Calculated properties

HfZr₂Pt₃Ni₃Zn₃ [Imm2] by r2SCAN => electronic DOS in a window of about ±0.4 eV centered on the Fermi energy 0.600 states/eV per atom, frequency of the highest optical mode at Γ in the computed cell 213.9 1/cm
La₅YAu₄Ag₂ [I4mm] by optB86b-vdW => electronic DOS in a window of about ±0.4 eV centered on the Fermi energy 0.968 states/eV per atom